Computed values

We ran DFT-LDA on a neutral Bi vacancy in CaCu2Bi2O4Se2 in I4/mmm (33-atom cell, from the pure elements) (remark: doubtful: it includes the strain energy of another functional's geometry) and found that its E_form is 7.17 eV.
We ran SOGGA on a neutral missing Pt atom (next to 8 Pt and 4 Zn) in Pt6ZnSb in P4/mmm (32-atom cell, chemical potentials of the pure elements) (remark: doubtful: it includes the strain energy of another functional's geometry) and found that its E_form is 2.05 eV.
We ran GGA-PBEsol on a neutral missing C atom (site 1 of 2) in Nb3AlC2N2 in P3m1 (32-atom cell, chemical potentials of the pure elements) and found that its E_form is 0.61 eV.
We ran GGA-PBEsol on a neutral K interstitial in KAgC2 in P4/mmm (32-atom cell, chemical potentials of the pure elements) and found that its E_form is -0.13 eV.
We ran SevenNet-0 (machine-learned potential) on a neutral missing Al atom in Zr6FeAl2 in P-62m (27-atom cell, chemical potentials of the pure elements) and found that its E_form is 1.87 eV.
When a neutral Pd interstitial in Pd8AuSn6 in R-3 (30-atom cell, chemical potentials of the pure elements) is calculated with DFT-LDA (remark: doubtful: it includes the strain energy of another functional's geometry), the E_form is -0.91 eV.
We ran GGA-PBEsol on a neutral O interstitial in orthorhombic perovskite ytterbium orthochromite (40-atom cell, chemical potentials of the pure elements) and found that its E_form is 2.50 eV.
We ran DFT-LDA on a neutral missing Ga atom (next to 1 In and 3 Se) in InGa2TeSe2 in P3m1 (48-atom cell, chemical potentials of the pure elements) (remark: doubtful: it includes the strain energy of another functional's geometry) and found that its E_form is 2.28 eV.
We ran MS-B86bl on a neutral missing Mo atom (next to 8 Mo) in TaMo2 in P4/mmm (in the tantalum-rich limit, using a cell of 24 atoms) (remark: doubtful: it includes the strain energy of another functional's geometry) and found that its E_form is 4.35 eV.
When a neutral missing Sb atom (site 4 of 5) in In7P2Sb5 in P1 (28-atom cell, chemical potentials of the pure elements) is calculated with r2SCAN+D3(BJ)-ATM, the E_form is 2.44 eV.
We ran r2SCAN+D4 on a neutral missing N atom (site 1 of 5) in aluminium nitride in R3m (in the nitrogen-rich limit, using a cell of 70 atoms) (remark: doubtful: it includes the strain energy of another functional's geometry) and found that its E_form is 6.69 eV.
When a neutral Si antisite on the Ag site (site 2 of 4) in CaAg4Al8Si in P4mm (28-atom cell, chemical potentials of the pure elements) is calculated with r²SCAN, the E_form is 0.23 eV.
When a neutral missing Y atom (11-fold site) in Y6PdBi2 in P31m (27-atom cell, chemical potentials of the pure elements) is calculated with r²SCAN, the E_form is 1.64 eV.
When a neutral Nb antisite on the Ru site in NbRuFePt in Pmmm (32-atom cell, chemical potentials of the pure elements) is calculated with r2SCAN+rVV10 (remark: doubtful: it includes the strain energy of another functional's geometry), the E_form is 0.79 eV.
When a neutral missing Au atom (next to 6 Au, 2 Ca and 6 La) in CaLa5Au6 in C2/m (24-atom cell, chemical potentials of the pure elements) is calculated with r2SCAN+SOC (remark: doubtful: it includes the strain energy of another functional's geometry), the E_form is 1.76 eV.
When a neutral missing Sc atom in LaScNi2Sn2 in C2/m (24-atom cell, chemical potentials of the pure elements) is calculated with SevenNet-l3i5 (machine-learned potential), the E_form is 2.52 eV.
We ran r²SCAN on a neutral P interstitial in Y2RuNi3P4 in P-4m2 (30-atom cell, chemical potentials of the pure elements) and found that its E_form is 3.13 eV.
We ran rev-vdW-DF2 on a neutral missing S atom (site 5 of 5) in Nb2W2S5Se3 in Cm (24-atom cell, chemical potentials of the pure elements) (remark: doubtful: it includes the strain energy of another functional's geometry) and found that its E_form is 2.82 eV.
We ran SCAN+rVV10 on a neutral K interstitial in KCr5S8 in C2/m (28-atom cell, chemical potentials of the pure elements) (remark: not the ground state; doubtful: it includes the strain energy of another functional's geometry) and found that its E_form is 0.43 eV.
When a neutral missing Sb atom in AuInSb in F-43m (48-atom cell, chemical potentials of the pure elements) is calculated with HSE (remark: doubtful: it includes the strain energy of another functional's geometry), the E_form is -0.42 eV.
We ran PET-OMAD-S (machine-learned potential) on a neutral missing Rh atom in ScHfRhZn in F-43m (32-atom cell, chemical potentials of the pure elements) and found that its E_form is 2.85 eV.
When a neutral missing Pd atom (next to 3 Au and 9 Pd) in ZrPd6Au2 in C2/m (36-atom cell, chemical potentials of the pure elements) is calculated with r²SCAN, the E_form is 1.36 eV.
We ran GGA-PBEsol on a neutral missing Sb atom in Hf3Zr3CoSb2 in P-62m (27-atom cell, chemical potentials of the pure elements) and found that its E_form is 4.31 eV.
We ran HSE on a neutral missing Mg atom in MgPt2Ga in I4/mmm (32-atom cell, chemical potentials of the pure elements) (remark: doubtful: it includes the strain energy of another functional's geometry) and found that its E_form is 1.72 eV.